Simulation summary

transition-state theory on optB88-vdW//r2SCAN+rVV10 run on bare tungsten(110), dicarbonyl(methylcyclopentadienyl)(nitrosyl)molybdenum adsorbed on a full inhibitor layer of acetylacetone (enol) (bound by Hacac → C5H7O2* + ½ H2; 2.7 per nm²), less one molecule per cell,, supercell area 1.48 nm², p_gas = 10 Pa (remark: not checked against measurements; the adsorbed molecule has taken so much charge that it has all but reacted; with estimated vibrations) finished: log10 of the equilibrium fractional coverage by the intact molecule, ignoring reactions (250 °C) = 0.0
transition-state theory on rev-vdW-DF2//r2SCAN+rVV10 run on bare ruthenium(0001), tetrakis(ethylmethylamido)hafnium adsorbed on a full inhibitor layer of ethanol (bound by EtOH → C2H5O* + ½ H2; 5.7 per nm²), supercell area 1.57 nm², p_gas = 10 Pa (remark: not checked against measurements; with estimated vibrations) finished: log10 of the equilibrium fractional coverage by the intact molecule, ignoring reactions (250 °C) = -11.7
transition-state theory on rev-vdW-DF2//r2SCAN+rVV10 run on bare molybdenum(110), MoOCl4 adsorbed on a full inhibitor layer of (dimethylamino)trimethylsilane (bound by SiMe3(NMe2) → SiC5H14N* + ½ H2; 2.0 per nm²), supercell area 1.54 nm², p_gas = 10 Pa (remark: not checked against measurements; the inhibitors move aside, over an unknown barrier; with estimated vibrations) finished: log10 of the equilibrium fractional coverage by the intact molecule, ignoring reactions (400 °C) = 0.0
transition-state theory on rev-vdW-DF2//r2SCAN+rVV10 run on bare copper(111), MoO2Br2 adsorbed, supercell area 0.88 nm², p_gas = 10 Pa (remark: this method missed its lab check on desorption) finished: log10 of the equilibrium fractional coverage by the intact molecule, ignoring reactions (250 °C) = -3.4
transition-state theory on r2SCAN+rVV10 run on a-SiO₂ (4.1 OH/nm²), MoCl5 adsorbed on a full inhibitor layer of tris(dimethylamino)(methyl)silane (bound by SiMe(NMe2)3 + H* → SiC5H15N2* + C2H7N; 1.4 per nm²), supercell area 1.45 nm², p_gas = 10 Pa (remark: not checked against measurements; one patch of a glass that a learned potential made; the adsorbed precursor is ionized, so this holds only at about one per cell; the slab has a lower form; with estimated vibrations) finished: log10 of the equilibrium fractional coverage by the intact molecule, ignoring reactions (400 °C) = -7.1
transition-state theory on optB88-vdW//r2SCAN+rVV10 run on amorphous Si3N4 with 4.3 NH2 and 4.3 NH per nm², Mo(CO)6 adsorbed on a full inhibitor layer of hexafluoroacetylacetone (enol) (bound by Hhfac + NH2* → C5HO2F6* + NH3; 1.7 per nm²), less one molecule per cell,, 1.16 nm² cell, gas at 10 Pa (remark: not checked against measurements; one patch of a glass that a learned potential made; the slab has a lower form; with estimated vibrations) finished: log10 of the equilibrium fractional coverage by the intact molecule, ignoring reactions (250 °C) = -4.8
transition-state theory on r2SCAN+rVV10 run on TiN(100) (clean surface), RuO4 adsorbed, supercell area 1.16 nm², p_gas = 10 Pa (remark: not checked against measurements; the adsorbed molecule has a nearly broken bond) finished: log10 of the equilibrium fractional coverage by the intact molecule, ignoring reactions (250 °C) = 0.0
transition-state theory on HSE06-D3(BJ)//r2SCAN+rVV10 run on a-Al₂O₃ (7.2 OH/nm²), Mo(CO)6 adsorbed on a full inhibitor layer of butanoic acid (bound by nPrCOOH + OH* → C4H7O2* + H2O; 4.5 per nm²), supercell area 1.11 nm², p_gas = 10 Pa (remark: not checked against measurements; one patch of a glass that a learned potential made; the slab has a lower form; with estimated vibrations) finished: log10 of the equilibrium fractional coverage by the intact molecule, ignoring reactions (250 °C) = -8.5
transition-state theory on r2SCAN+rVV10 run on amorphous WO3 with 4.1 OH per nm² (a model of tungsten's native oxide), tetrakis(dimethylamido)hafnium adsorbed on a full inhibitor layer of acetic acid (bound by AcOH + OH* → C2H3O2* + H2O; 3.4 per nm²), less one molecule per cell,, 1.46 nm² cell, gas at 10 Pa (remark: not checked against measurements; one patch of a glass that a learned potential made; with estimated vibrations) finished: log10 of the equilibrium fractional coverage by the intact molecule, ignoring reactions (250 °C) = -3.8
transition-state theory on ωB97M-V//r2SCAN+rVV10 run on a-Ta₂O₅ (4.7 OH/nm²), HfI4 adsorbed, supercell area 1.27 nm², p_gas = 10 Pa (remark: not checked against measurements; includes a surface proton's move; one patch of a glass that a learned potential made; the slab has a lower form) finished: log10 of the equilibrium fractional coverage by the intact molecule, ignoring reactions (250 °C) = 0.0
transition-state theory on rev-vdW-DF2//r2SCAN+rVV10 run on a-TiO₂ (4.1 OH/nm²), (dimethylamino)trimethylsilane adsorbed, supercell area 1.46 nm², p_gas = 10 Pa (remark: not checked against measurements; one patch of a glass that a learned potential made) finished: log10 of the equilibrium fractional coverage by the intact molecule, ignoring reactions (250 °C) = -6.6
transition-state theory on rev-vdW-DF2//r2SCAN+rVV10 run on H/4H-SiC(0001) (one H on every first-layer Si), (dimethylamino)trimethylsilane adsorbed, supercell area 0.98 nm², p_gas = 10 Pa (remark: not checked against measurements; on the hexagonally stacked one of this polytype's two terraces) finished: log10 of the equilibrium fractional coverage by the intact molecule, ignoring reactions (250 °C) = -9.2
transition-state theory on rev-vdW-DF2//r2SCAN+rVV10 run on hydroxylated monoclinic ZrO₂(1̄11) with 4.5 bridging OH nm⁻², MoO2Cl2 adsorbed on a full inhibitor layer of (dimethylamino)trimethylsilane (bound by SiMe3(NMe2) + H* → SiC3H9* + C2H7N; 3.0 per nm²), supercell area 1.33 nm², p_gas = 10 Pa (remark: not checked against measurements; with estimated vibrations) finished: log10 of the equilibrium fractional coverage by the intact molecule, ignoring reactions (400 °C) = -11.5
transition-state theory on rev-vdW-DF2//r2SCAN+rVV10 run on Si(110) covered by a monolayer of hydrogen (one atom bound to each uppermost Si), GeH4 adsorbed, supercell area 1.25 nm², p_gas = 10 Pa (remark: not checked against measurements) finished: log10 of the equilibrium fractional coverage by the intact molecule, ignoring reactions (250 °C) = -8.8
transition-state theory on ωB97M-V//r2SCAN+rVV10 run on amorphous HfO2 with 6.7 OH per nm², Mo(CO)6 adsorbed, 1.19 nm² cell, gas at 10 Pa (remark: not checked against measurements; one patch of a glass that a learned potential made) finished: log10 of the equilibrium fractional coverage by the intact molecule, ignoring reactions (250 °C) = -6.0
transition-state theory on HSE06-D3(BJ)//r2SCAN+rVV10 run on wurtzite CoO(0001) with 5.7 bridging OH per nm² (a model of native cobalt oxide), MoO2Cl2 adsorbed on a full inhibitor layer of acetic acid (bound by AcOH + OH* → C2H3O2* + H2O; 5.7 per nm²), less one molecule per cell,, supercell area 1.40 nm², p_gas = 10 Pa (remark: not checked against measurements; with estimated vibrations) finished: log10 of the equilibrium fractional coverage by the intact molecule, ignoring reactions (400 °C) = -0.2